DFT results

Q: What does r²SCAN give for a (211)-oriented Nb2Hg2O7 surface [No. 227] (remark: may be polar)?
A: The surface energy is 1.06 J/m².

Q: What does r²SCAN give for a (001)-oriented Al2Ca3Ge2 surface [No. 71]?
A: The work function is 2.12 eV.

Q: What does r2SCAN+U give for V2Mg3O8 [No. 64]?
A: The volume is 11.0 Å³ per atom.

Q: What does r²SCAN give for ZnPt50RuNi26 [No. 143]?
A: The volume is 14.1 Å³ per atom.

Task: estimate the r²SCAN result for the neutral O vacancy in Nb3BiNa9K3O16 [No. 160].
Answer: change of the net moment by a vacancy 0.00 μB

Task: estimate the r²SCAN result for CoAlGe [Pnma].
Answer: volume 14.2 Å³ per atom

Task: estimate the r²SCAN result for K2S2O7 [No. 15].
Answer: electronic permittivity by r2SCAN 2.26

Q: What does HSE give for Li4P2Se6 [No. 162]?
A: The net moment is 0.00 μB per atom.